Simulation summary

At the HSE06 (relaxed in HSE06) level, interstitial O in amorphous In-Zn oxide (In:Zn = 1:1) (at a site where it rests at charge 0 as a peroxide ion, with O bonded to Zn at 1.96 Å, In at 2.13 Å, and O bonded to Zn at 1.92 Å, In at 2.35 Å) (remark: a learned potential made the glass; not checked against measurements, and a related check on crystals missed; the RPA puts such levels lower in energy; one site in one model) shows a transition level (2−/0) below E_c of 0.75 eV. At the HSE06 on r2SCAN+rVV10 geometries level, a free-standing (111) film of 3 cation layers cut from monoclinic (P21/c) ZrO2 (in-plane lattice relaxed, with areas as cut, bare) (remark: not checked against measurements; the k-mesh can miss a band edge) shows an average ionization potential of the two surfaces of 7.92 eV, an EA (average of both surfaces) of 2.44 eV and a computed band gap (counting any surface states) of 5.5 eV.